Simulation summary

rev-vdW-DF2//r²SCAN+rVV10 gives the reaction O-H* + SiHCl3 → O-SiCl3* + H2 (first ligand exchange) on SiO2(101) (α-cristobalite, 4.9 single silanols/nm²) (1.63 nm² cell) (remark: r2SCAN+rVV10 missed its lab check on barriers) an activation energy Ea measured from the adsorbed state of 1.45 eV, a transition-state energy relative to the separated reactants of 1.04 eV, a reverse activation energy relative to the adsorbed products of 2.26 eV and an overall barrier for reaction and desorption, taken as the largest uphill energy difference from any earlier to any later state of 1.45 eV. optB88-vdW//r²SCAN+rVV10 predicts that the reaction Si-H* + TiBr4 → Si-TiBr3* + HBr on H-terminated Si(100)-(2×1), one H per surface dimer atom (1.18 nm² cell) (remark: r2SCAN+rVV10 missed its lab check on barriers) has an activation barrier relative to the adsorbed state of 1.63 eV and a transition-state energy relative to the separated reactants of 1.10 eV.